Calculated properties

amorphous antimony-tellurium (47 at.% Sb and 53 at.% Te) / r²SCAN+rVV10 (remark: a learned potential made the glass) / density (d): 5.901 g/cc / Young's modulus: 20.4 GPa / average CN: 2.67 / average bond length d_avg: 2.889 Å / E_form: 0.0207 eV/atom
amorphous Zr30.8Ba3.8O65.4 / r²SCAN+rVV10 (remark: a learned potential made the glass) / density (d): 5.390 g/cc / Young's modulus: 110 GPa / avg. CN of cations: 6.68 / average bond length d_avg: 2.224 Å / E_form: -3.63 eV/atom
amorphous Ti12.3Nb10.9Ga10O66.8 / r2SCAN (remark: a learned potential made the glass) / dielectric constant κ (static): 21.9
amorphous germanium-silicon-selenium-sulfur (30 at.% Ge, 16 at.% Si, 27 at.% Se and 27 at.% S) / r²SCAN+rVV10 (remark: a learned potential made the glass) / density (d): 3.562 g/cc / Young's modulus: 26.1 GPa / average CN: 2.91 / average bond length d_avg: 2.353 Å / E_form: -0.296 eV/atom